DFT results

r²SCAN gives Sm6NpO12 (R-3) (remark: 4f moments left out; the magnetic order is undecided) a largest atomic moment of 1.03 μB, a magnetisation of 0.04 T and a lead of parallel spins over the best other order of 0.0 meV per magnetic atom.

r²SCAN+U predicts that MnCrTi(PO<sub>4</sub>)<sub>3</sub> (R3c) has a formation energy of -2.6 eV/atom.

r²SCANh gives aluminum tantalum oxide (AlTa<sub>2</sub>O<sub>6</sub>) (P2<sub>1</sub>/c) a calculated band gap of 1.2 eV.

r²SCAN predicts that the (10-14) surface of Na3Pt7B2 (R-3m) has a surface energy of 1.2 J/m2.